DFT results

RPBE//rev-vdW-DF2 predicts that the reaction IrO(cod)* → IrO* + cod* on Ir(100) (cod: 1,5-cyclooctadiene) (remark: further bonds break past the saddle) has a forward activation barrier from the adsorbed reactant of 2.53 eV.